{"compound": "KZr2(AsO4)3", "space_group": "R-3c", "method": "DFT-r2SCAN", "compression modulus [GPa]": 102}
{"compound": "tetragonal Ca3Pt2Ag", "space_group": "P4/mmm", "method": "DFT-r2SCAN", "compression modulus [GPa]": 62}